First-principles data

RPBE//rev-vdW-DF2 gives HCOOH* dissociating to HCO* + OH* on Mo(110) carrying 2.3 preadsorbed (EtCp) per square nanometre (A = 1.75 nm²) (remark: the clean surface's cell may differ in width) an energy of the transition state less that on the clean surface, both relative to the gas of 1.03 eV.

rev-vdW-DF2 gives Ni(PF3)4* → Ni(PF3)3* + PF3* on PF3-precovered (1.9 nm⁻²) Ni/Si-terminated NiSi(111) (A = 1.54 nm²) (remark: this method missed its lab check on clean surfaces' barriers; the clean surface was searched harder than the layer) an energy of the transition state less that on the clean surface, both relative to the gas of -0.02 eV.

optB88-vdW//rev-vdW-DF2 predicts that the reaction Ru(tmm)(CO)3* → Ru(tmm)(CO)2* + CO* on Al-terminated RuAl(100) precovered with 5.0 C2H5 per nm² (1.61 nm² cell, tmm: trimethylenemethane) (remark: the same calculation in rev-vdW-DF2 missed its lab check on clean surfaces' barriers; DFT didn't follow the whole path; it binds differently on the clean surface) has an energy of the transition state less that on the clean surface, both relative to the gas of 2.80 eV.

RPBE//rev-vdW-DF2 gives the reaction Ir(cod)(Cp)* → Ir(cyclo[CCHCHCHCH])(cod)* + H* on Ir(111) precovered with 5.6 CO per nm² (1.61 nm² cell, cod: 1,5-cyclooctadiene) (remark: the barrier may be too low, as DFT didn't follow the whole path) an energy of the transition state less that on the clean surface, both relative to the gas of 0.80 eV.

optB88-vdW//rev-vdW-DF2 gives the decomposition of *Ru(CH2CHCHCH2)(CO)3 to *Ru(CH2CHCHCH2)(CO)2 and *CO on NH-modified Ru(0001) (NH coverage 7.5 nm⁻²) (A = 1.59 nm²) (remark: the same calculation in rev-vdW-DF2 missed its lab check on clean surfaces' barriers; the layer has a lower arrangement that the search missed; it binds differently on the clean surface) an energy of the transition state less that on the clean surface, both relative to the gas of 0.74 eV.

rev-vdW-DF2 predicts that the Langmuir–Hinshelwood step CH3OH* + Cl* → CH3O* + HCl* on the (211) surface of Rh precovered with 5.6 Cl per nm² (A = 1.07 nm²) (remark: this method missed its lab check on clean surfaces' barriers; the clean surface's value is doubtful) has an energy of the transition state less that on the clean surface, both relative to the gas of 0.77 eV.

rev-vdW-DF2 gives dissociation of adsorbed Ti(C6H6)2 into adsorbed Ti(C6H6) and C6H6 on the Si-terminated (111) surface of C54 TiSi2 carrying 13.2 H atoms per nm² (A = 1.82 nm²) (remark: this method missed its lab check on clean surfaces' barriers; the layer has a lower arrangement that the search missed; the surface itself rearranges; counts from the reactant's rearranged layer; the search may have missed a lower arrangement of the layer; may include a further rebuilding of the surface; DFT didn't follow the whole path; the saddle is mainly another motion than the bond's breaking; it binds differently on the clean surface; the clean surface's value is doubtful) an energy of the transition state less that on the clean surface, both relative to the gas of 0.14 eV.

optB88-vdW//rev-vdW-DF2 gives the reaction Cu(dmap)2* → Cu(CH3N(CH3)CH2C(CH3)O)(dmap)* + H* on Al-terminated θ-CuAl2(001) precovered with 15.9 Al per nm² (1.83 nm² cell, dmap: 1-dimethylamino-2-propoxide) (remark: the same calculation in rev-vdW-DF2 missed its lab check on clean surfaces' barriers; the clean surface was searched harder than the layer; it binds differently on the clean surface) an energy of the transition state less that on the clean surface, both relative to the gas of 0.48 eV.

RPBE//rev-vdW-DF2 predicts that the reaction TiCpCl3* → Ti(cyclo[CCHCHCHCH])Cl3* + H* on Al-terminated Al3Ti(110) precovered with 5.0 C2H5 per nm² (1.4 nm² cell) (remark: the layer rearranges into a higher form than its reference, and a lower one may exist; it binds differently on the clean surface) has an energy of the transition state less that on the clean surface, both relative to the gas of 2.69 eV.

RPBE//rev-vdW-DF2 predicts that the reaction Si2Cl6* → 2 SiCl3* on Si-terminated NbSi2(10-12) precovered with 5.2 I per nm² (A = 1.53 nm²) (remark: the clean surface's value is doubtful; only an estimate, as no saddle converged; it binds differently on the clean surface) has an energy of the transition state less that on the clean surface, both relative to the gas of 1.68 eV.

RPBE//rev-vdW-DF2 predicts that the reaction SiHCl3* → SiHCl2* + Cl* on Si-terminated tetragonal MoSi2(112) precovered with 3.6 (Cp) per nm² (A = 1.65 nm²) (remark: the barrier may be too high, as the path starts above the reactants' lowest state; the layer rearranges into a higher form than its reference, and a lower one may exist; the search may have missed a lower arrangement of the layer; DFT didn't follow the whole path; the clean surface's cell may differ in width) has an energy of the transition state less that on the clean surface, both relative to the gas of 2.28 eV.

rev-vdW-DF2 predicts that decomposition of SiHCl3* to SiHCl2* + Cl* on Co/Si-terminated CoSi(100) preloaded with 1.9 (EtCp)/nm² (A = 1.56 nm²) (remark: this method missed its lab check on clean surfaces' barriers; DFT didn't follow the whole path; it binds differently on the clean surface; the clean surface's cell may differ in width) has an energy of the transition state less that on the clean surface, both relative to the gas of 0.69 eV.

optB88-vdW//rev-vdW-DF2 gives the reaction Ni(CH2CHCH2)2* → Ni(CH2CHCH2)* + CH2CHCH2* on Ni-terminated δ-Ni2Si(100) (axes b < a < c) precovered with 6.7 CH3 per nm² (A = 1.05 nm²) (remark: the same calculation in rev-vdW-DF2 missed its lab check on clean surfaces' barriers; the layer rearranges into a higher form than its reference, and a lower one may exist; DFT didn't follow the whole path; it binds differently on the clean surface) an energy of the transition state less that on the clean surface, both relative to the gas of 3.50 eV.

RPBE//rev-vdW-DF2 gives the Si3H8* → SiH3SiHSiH3* + H* step on a RhSi(011) surface (MnP type, b < a < c) terminated by Si and precovered with 12.6 Si atoms per nm² (A = 1.58 nm²) (remark: the search may have missed a lower arrangement of the layer; the clean surface was searched harder than the layer; it binds differently on the clean surface) an energy of the transition state less that on the clean surface, both relative to the gas of -0.05 eV.

optB88-vdW//rev-vdW-DF2 gives the reaction Co(tmeda)Cl2* → Co(CH3N(CH3)CH2CHN(CH3)CH3)Cl2* + H* on Si-terminated CoSi2(111) precovered with 6.1 I per nm² (1.49 nm² cell, tmeda: tetramethylethylenediamine) (remark: the same calculation in rev-vdW-DF2 missed its lab check on clean surfaces' barriers; the barrier may be too high, as the path starts above the reactants' lowest state; the layer rearranges into a higher form than its reference, and a lower one may exist; the search may have missed a lower arrangement of the layer; the clean surface was searched harder than the layer; it binds differently on the clean surface; the clean surface's value is doubtful) an energy of the transition state less that on the clean surface, both relative to the gas of 3.50 eV.

optB88-vdW//rev-vdW-DF2 predicts that the reaction Ru(chd)(CO)* → Ru(chd)* + CO* on Ru/Si-terminated CsCl-type RuSi(110) precovered with 14.4 Si per nm² (0.97 nm² cell, chd: 1,3-cyclohexadiene) (remark: the same calculation in rev-vdW-DF2 missed its lab check on clean surfaces' barriers; the saddle has no imaginary mode on a rigid slab) has an energy of the transition state less that on the clean surface, both relative to the gas of 0.51 eV.